DFT (r2SCAN) run on GaMo3N5 (R-3m) (remark: the magnetic order is undecided) finished: net moment = 0.12 μB/atom
r²SCAN+rVV10 run on tetragonal CdBi2O2F4 (I4mm) finished: density = 7.85 g/cm³, energy above competing phases = 77 meV/atom, cohesive energy = 3.85 eV/atom